Computed values

1. bixbyite indium(III) oxide, Na on the In site, defect charge -1, S = 1/2, In position (6 × O, d_avg = 2.18 Å), ~C1 point symmetry: hybrid DFT (HSE06) (remark: this charge is never the stable one) net spin on all the In atoms -0.03 electrons, net spin on all the Na atoms 0.00 electrons, net spin on all the O atoms 1.02 electrons